Computed values

Within r²SCAN+rVV10, the reaction O(surface) + 2 HF(g) → 2 F(surface) + H2O(g) on initially bare MgO(100), after replacing 2.8 O per nm² by 2 F each (1.41 nm² cell) (remark: not checked against measurements; a rebuilt layer, which a real surface needn't reach) is found to have a ΔEr averaged over coverage from 0 to this value of -2.20 eV and an incremental reaction energy, averaged from 0.7 per nm² up to this coverage of -2.43 eV.
The reaction O(surface) + Cl2(g) → 2 Cl(surface) + 1/2 O2(g) on initially bare α-quartz SiO2(0001), closed by siloxane bridges, after replacing 0.7 O per nm² by 2 Cl each (1.44 nm² cell) was studied in r²SCAN+rVV10 (remark: not checked against measurements), where its ΔEr averaged over coverage from 0 to this value equals 0.85 eV.
The reaction HF(g) → HF(surface, split or whole) on hydroxylated wurtzite ZnO(0001), with 5.6 bridging OH per nm², after adsorbing 7.4 HF per nm² (1.08 nm² cell) was studied in r²SCAN+rVV10 (remark: not checked against measurements; a rebuilt layer, which a real surface needn't reach; the polar slab has an unscreened field), where its ΔEr averaged over coverage from 0 to this value equals -1.48 eV and its incremental reaction energy, averaged from 5.6 per nm² up to this coverage equals -0.99 eV.
The reaction N(surface) + 3/2 Cl2(g) → 3 Cl(surface) + 1/2 N2(g) on originally bare TiN(100) in which 2.8 N per nm² were replaced by 3 Cl apiece (0.71 nm² supercell) was studied in rev-vdW-DF2//r²SCAN+rVV10 (remark: not checked against measurements; a rebuilt layer, which a real surface needn't reach), where its ΔEr averaged over coverage from 0 to this value equals -4.56 eV.